| compound | case | method | remark | result |
|---|---|---|---|---|
| amorphous Ga-Zn-O with Ga:Zn = 1:5 | O atom (bonded to 4 Zn; 3.24 Å from the defect) at an O vacancy (charge 0; the missing O was bonded to 4 Zn; nearest metals Zn at 1.6 Å, Zn at 1.7 Å, Zn at 1.7 Å, Zn at 2.0 Å and Zn at 3.1 Å) | r²SCAN | such values missed their lab check; a learned potential made the glass | NQCC C_Q for ¹⁷O 2.23 MHz; electric-field-gradient (EFG) asymmetry η 0.28 |
| Si dangling bond (backed by two Si and one Ge) with added Cl near the interface of HfO2/SiO2 on Si0.5Ge0.5(001) strained to Si | interface 1 (upper (001) face of Si0.5Ge0.5 under SiO2), 0.6 Å into Si0.5Ge0.5 | HSE | one site in one model; shallow levels aren't counted; a lower structure may be missing | stable charge state q for EF anywhere in the Si0.5Ge0.5 band gap 0.00 e |
| amorphous Ga-Zn oxide (Ga:Zn = 2:1) | Zn atom (bonded to 4 O; 3.94 Å from the defect) at an O vacancy (charge +2; the missing O was bonded to 2 Ga and 1 Zn; nearest metals Zn at 1.9 Å, Ga at 2.5 Å, Ga at 2.8 Å, Ga at 2.8 Å and Ga at 3.2 Å) | HSE06 on r2SCAN geometries | such values missed their lab check; a learned potential made the glass | ⁶⁷Zn NMR quadrupolar coupling parameter C_Q 50.9 MHz |
| amorphous In-Ga-O with In:Ga = 2:1 | O atom (bonded to 2 In and 1 Ga; 2.45 Å from the defect) at interstitial H (charge -1; as H on metal; nearest metals In at 1.9 Å, In at 2.3 Å, Ga at 3.0 Å, Ga at 3.1 Å and In at 3.2 Å) | HSE06 on r2SCAN geometries | such values missed their lab check; a learned potential made the glass; usually not the lowest form at this charge | NQCC C_Q for ¹⁷O 5.79 MHz |
| gaseous Mo(SiH2I)I3 | - | ωB97M-V//ωB97X-D3(BJ) | - | ground-state spin degeneracy 2S+1 3 |
| polar orthorhombic (Pca21) ZrO2 with Y on 3.12% of the cation sites and Cl on 1.56% of the anion sites | stress-free, one quasi-random Zr31YO63Cl cell, uniform polarization reversal with oxygen crossing the cation planes, through Pbcm | r2SCAN+rVV10 | - | mean anion shift relative to the cation sublattice 0.683 angstrom; effective charge per anion over the polarisation reversal path -2.02 e |
| aqueous oxidation of the Ge-Ge bond of Ge(OGeH3)2(GeH3)-GeH3 (a cluster model of germanium under its native oxide) by HO2⁻ | explicit solvation by 3 extra waters, 1 molar etchant, oxidation in more than one elementary step | ωB97M-V/C-PCM//B3LYP-D4 | this method missed its lab check | ΔG of the reactant complex vs. separated reactants (25 °C) 32.4 kJ/mol; Gibbs energy of the addition intermediate at 25 °C measured from the isolated reactants 2.3 kJ/mol; Gibbs free energy change from the free reactants to the second transition state (Ge–O bond forms as the Ge–Ge and O–O bonds break) at 25 °C 58.5 kJ/mol; Gibbs free energy of the product complex relative to the separated reactants at 25 °C -361.9 kJ/mol |
| dangling bond on Si bonded to two C and one O, near the interface between SiO2 and the underlying 3C-SiC(001) | 0.8 Å into the 3C-SiC from interface 1, total charge 0, reaction: Si• + H2 → Si-H + H | LC-ωPBE | one path at one site in one model; may include a change elsewhere in the stack; the reactants have a lower arrangement; the products have a lower arrangement; the same calculation in HSE06 missed its lab check | energy difference between final and initial states, E_f − Ei 0.58 eV |
| orthorhombic (Pca2_1) Hf0.5Zr0.5O2(001) ferroelectric capacitor with W(110) electrodes at zero bias | 8 cation planes thick, ordered alloy, bcc W strained to fit the film, abrupt single-domain model, polarization counted from cubic fluorite, with Mg in place of all the outermost cations and 1 O removed for each outermost cation at its top interface, polarized toward the top interface | PBEsol with a finer k-mesh on r2SCAN+rVV10 geometries | the same calculation in HSE06 missed its lab check; the film became distorted at an interface | Φn (P pointing away from the interface) 1.39 eV; electron SBH at the interface on the head side of the polarization vector 2.07 eV; hole Schottky barrier height with polarization pointing away from the interface 2.66 eV; hole barrier Φh at the interface with positive bound polarization charge 1.98 eV |
| ferroelectric orthorhombic hafnium oxide | complex formed by a Si dopant on a Hf site and a Si dopant on a Hf site, charge +1, spin 1/2, about C1 symmetry, nucleus: Si with 4 O at 1.64 to 1.67 Å, part of the defect, 2.84 Å from the atom with the most spin | DD-PBE0 on HSE06 geometries | a lower, rearranged state exists; the electron may be partly the host's own; the isotropic part lacks core polarization | isotropic hyperfine interaction with the ²⁹Si nucleus 3.25 MHz; ²⁹Si anisotropic HFCC A_aniso (A∥ = A_iso + 2A_aniso) -0.33 MHz |
| gaseous GaMe2(Me-amd) | name: (N,N'-dimethylacetamidinato)dimethylgallium | binary-encounter-Bethe (BEB) theory on G0W0 levels//ωB97X-D3(BJ) | this method missed its lab check | maximum total ionisation cross section by electron impact 25.5 Å² |
| H-terminated 4H-SiC(000-1) (one H per top C) with 6.1 H per nm² replaced by F | simulation cell with a 0.98 nm² cross-section parallel to the surface | r2SCAN+rVV10 | a rebuilt layer, which a real surface needn't reach; on the hexagonally stacked one of this polytype's two terraces; this method missed its lab check on level shifts | change in the vacuum level from the unmodified surface, with potentials aligned deep in the slab 2.27 eV |
| Si0.5Ge0.5(100)-(2 × 1) with singly H-capped dimer atoms and 1.6 × 10¹⁴ cm⁻² of added O | recoil ejection of SiO2 from the surface, kick along the outward normal to the group SiO2 as a whole with ligands that it shared with its neighbours, which has 1 Si-Si, 1 Si-Ge and 2 O-Si bonds to the surface and whose Si lies 2.70 Å below the highest atom, 1.22 nm² cell at 0 K, one trajectory after a recoil of 13.35 eV, the departing fragment being the kicked atoms with any ligands that hung on them, less any that have broken away | r2SCAN molecular dynamics | - | height of the departing fragment above its starting position at 102.41 fs 3.53 angstrom; height of the departing fragment above its starting position at 127.91 fs 4.01 angstrom; height of the departing fragment above its starting position at 160.91 fs 4.51 angstrom; height of the departing fragment above its starting position at 220.91 fs 6.42 angstrom; height of the departing fragment above its starting position at 222.41 fs 6.44 angstrom; height of the departing fragment above its starting position at 223.91 fs 6.47 angstrom |
| non-crystalline InGaZnO4 carrying 6.9 OH per nm² of surface | adsorbed product of the step O-SnMe(NMe2)2* + H2O → O-SnMe(NMe2)(OH)* + HNMe2 (earlier: SnMe(NMe2)3 binds at O-H and loses NMe2 as HNMe2), adsorbate coverage of 0.86 per nm² | r2SCAN on r2SCAN+rVV10 geometries | one small patch, and a learned potential made the glass; the surface is metastable, as it has a lower form; the product may have lower forms | change in the vacuum energy level from the adsorbate-free to the adsorbate-covered surface -0.61 eV |
| otherwise adsorbate-free InAs(110) surface | reaction AsH3(g) + CH3* → AsH2* + CH4(g) (exchange with a surface group; the molecule's H atom bonds to the surface group's C atom, and the rest of the molecule stays on the surface) at a surface In atom, As-H at a neighbouring site, 1.57 nm² periodic surface cell | RPBE//r2SCAN+rVV10 | not checked against measurements | Ea from the adsorbed state 1.00 eV; ETS relative to separated reactants 0.98 eV; barrier for the back reaction of the adsorbed products 1.87 eV |
| amorphous In-Zn-O with In:Zn = 1:5 | O atom (neighbours Zn at 1.88 Å (which has 3 O), Zn at 2.03 Å (4 O), Zn at 2.03 Å (5 O), In at 2.15 Å (6 O)), undefected host, quenched structure no. 6 | r²SCAN | not checked against measurements; a learned potential made the glass | O 1s XPS binding energy shift (initial-state approximation) referenced to the mean of all O sites in the defect-free film -0.09 eV |